First-principles data

r²SCAN+rVV10 predicts that C₂₈H₂₉ClCuN₃O₄ (P1) has a principal component of the electric field gradient at the copper site of -6.17 ×10²¹ V/m², an EFG asymmetry parameter η at the Cu site of 0.35, an abs(CQ) for Cu of 32.8 MHz, a highest zero-field quadrupole resonance frequency of the Cu nuclei of 16.7 MHz, a principal component of the electric field gradient at the chlorine site of -0.24 ×10²¹ V/m² and an EFG asymmetry parameter η at the Cl site of 0.88.
r²SCAN predicts that Sr₂RhCu₃As₄ (P4̄m2) has a principal component of the electric field gradient at the strontium site of 0.88 ×10²¹ V/m², an EFG asymmetry parameter η at the Sr site of 0.01, an abs(CQ) for Sr of 6.49 MHz, a highest zero-field quadrupole resonance frequency of the Sr nuclei of 1.08 MHz, a principal component of the electric field gradient at the rhodium site of 2.84 ×10²¹ V/m² and an EFG asymmetry parameter η at the Rh site of 0.00.
r²SCAN+rVV10 gives Ba₆IrP₂I₃ (C2/m) a principal component of the electric field gradient at the phosphorus site of 1.55 ×10²¹ V/m² and an EFG asymmetry parameter η at the P site of 0.01.
r²SCAN gives Zr₃Co₃Si (C2/m) a principal component of the electric field gradient at the silicon site of 2.63 ×10²¹ V/m² and an EFG asymmetry parameter η at the Si site of 0.32.